First-principles data

1. amorphous indium gallium zinc oxide with an atomic ratio of In:Ga:Zn = 2:1:1, O atom (bonded to 3 In at 2.02 to 2.16 Å), sample 4, generated by quenching, no defect introduced: HSE06 on r²SCAN geometries (remark: such values missed their lab check; a learned potential made the glass) quadrupole coupling C_Q of ¹⁷O 4.85 MHz
2. monoclinic HfO2, interstitial C, charge +4, C1 symmetry, local vibrational mode: the 2nd highest of 4: r2SCAN meta-GGA (remark: the structure may be metastable in r2SCAN) share of the mode's kinetic energy (on the defect's C) 0.78, share of the mode's kinetic energy (on an O 1.39 Å from the defect's C, the higher in share of 2 such) 0.11, share of the mode's kinetic energy (on an O 1.39 Å from the defect's C, the lower in share of 2 such) 0.03, share of the mode's kinetic energy (on an O 1.40 Å from the defect's C) 0.02
3. amorphous InGaZnO4 (cooled at 270 K/ps), O atom (bonded to 2 In and 1 Zn at 1.91 to 2.07 Å), defect-free, quenched sample 2: LAK on r²SCAN geometries (remark: such values missed their lab check; a learned potential made the glass) quadrupole coupling C_Q of ¹⁷O 4.07 MHz
4. gaseous pyrazole: r²SCAN-D4//ωB97X-D3(BJ) (remark: this method's mean absolute error is over its lab check's limit) vertical ionization energy 9.40 eV
5. initially bare monoclinic ZrO2(-111), after replacing 1.5 O per nm² by S, 1.33 nm² cell: HSE06//r²SCAN+rVV10 highest occupied level of the slab's upper half (relative to vacuum) -7.73 eV, lowest unoccupied level of the slab's upper half (relative to vacuum) -2.90 eV
6. 4H-SiC (space group #186), interstitial Ag, M_tot = 1 μ_B at q = 0, M_tot = 0 μ_B at q = -1, metastable state at q = -1: r2SCAN meta-GGA (remark: one charge is never the lowest (negative U); such values missed their lab check) emission width at 0 K (hole capture at charge -1) 0.37 eV
7. NaCl-type GaN with 8.33% Ca and 8.33% Ge substitution on the cation sublattice, 0 GPa, Ga40Ca4Ge4N48 quasirandom supercell, single configuration: r²SCAN+rVV10 volume per cation site 19.44 Å³
8. CH3CH* + O* → CH3C* + OH* on Ir(211): harmonic transition-state theory on RPBE//rev-vdW-DF2 log10 of the forward rate constant in s⁻¹ (200 °C, per site at unit coverages) -8.6, log10 of the forward rate constant in s⁻¹ (300 °C, per site at unit coverages) -4.9, log10 of the forward rate constant in s⁻¹ (400 °C, per site at unit coverages) -2.3, log10 of the backward rate constant in s⁻¹ (300 °C, per site at unit coverages) -6.1
9. aqueous-phase silicon–oxygen bond scission by HF in silicon oxynitride modeled as the SiF3-OSi(NH2)3 cluster, associative attack at 1 molar etchant, with 3 more water molecules included explicitly: PBE0-D3(BJ)/SMD//B3LYP-D4 (remark: this method missed its lab check; no saddle was found, so a constrained structure stands in for it; in ωB97M-V/SMD it lies below a neighboring minimum, so is no barrier from that side) Gibbs energy of the first transition state relative to the separated reactants (Si-O forms, 25 °C) 7.0 kJ/mol
10. rutile MgF2 (space group P42/mnm), Cl on F's site, with the pure elements as reservoirs: HSE06 hybrid DFT (remark: not checked against measurements) formation energy with Fermi level in mid gap 3.96 eV, most stable charge with Fermi level in mid gap 0.00 e, formation energy with Fermi level at valence band top (charge +2) 1.45 eV, formation energy with Fermi level at valence band top (charge +1) 2.51 eV, formation energy with Fermi level at valence band top (charge 0) 3.96 eV
11. SiH2(NEt2)2 adsorbed on hydroxylated anatase TiO2(001), with 4.7 terminal OH per nm², coverage 0.39 per nm², reacted: its Si on 1 O, rearranged, and in the adsorbate 1 Si-H bond opened and 1 N-H bond formed, and in the surface 1 O-H bond opened and 1 O-H bond formed: r²SCAN+rVV10 (remark: not checked against measurements; electrons probably enter the slab's conduction band, so it's sensitive to the cell and method; the real surface's reconstruction is left out; other products may be lower) reactive adsorption energy from the gas (negative if exothermic) -1.90 eV
12. PtCd (space group #123): RPBE + Boltzmann transport (remark: the same calculation in r2SCAN missed its lab check) phonon-limited resistivity at 373 K (along a) 7.04 μΩ cm, phonon-limited resistivity at 373 K (along c) 4.05 μΩ cm, phonon-limited resistivity at 373 K (averaged over directions) 5.65 μΩ cm
13. Σ11 (332)[1-10] symmetric tilt grain boundary in rock-salt MgO: r2SCAN meta-GGA (remark: not checked against measurements) grain boundary energy 2.304 J/m², excess volume per area 0.47 Å
14. a-Ga-Zn-O (cation ratio Ga:Zn = 5:1), O atom (bonded to 3 Ga at 1.84 to 2.05 Å), sample 1, generated by quenching, no defect introduced: HSE06 on r²SCAN geometries (remark: such values missed their lab check; a learned potential made the glass) quadrupole coupling C_Q of ¹⁷O 6.85 MHz
15. bare (100) face of TiN, reaction Et2S → C2H5S* + C2H5* (Et2S = diethyl sulfide), 1.16 nm² supercell, gas pressure 10 Pa: transition-state theory on rev-vdW-DF2//r²SCAN+rVV10 (remark: this method missed its lab check on sticking probabilities) Arrhenius activation energy of the reaction from the adsorbed state (250 °C) 1.10 eV, log10 of the rate constant of the reaction from the adsorbed state in s⁻¹ (250 °C) 3.7, log10 of the reverse rate constant in s⁻¹ (250 °C) -0.1, log10 of the forward rate per site in s⁻¹, ignoring the reverse reaction (250 °C) -0.5
16. amorphous indium gallium zinc oxide with an atomic ratio of In:Ga:Zn = 2:1:2, O atom (bonded to 1 Ga and 3 Zn; 1.88 Å from the defect) at an O vacancy holding one H (charge -1; as H on metal; the missing O was bonded to 2 In and 2 Zn; nearest metals Zn at 2.0 Å, In at 2.1 Å, In at 2.3 Å, Zn at 2.4 Å and Ga at 2.7 Å): LAK on r²SCAN geometries (remark: such values missed their lab check; a learned potential made the glass; it may ionize in a larger cell; metals trap two of the electrons, and in HSE06 such forms are almost never as stable as charge +1) quadrupole coupling C_Q of ¹⁷O -2.05 MHz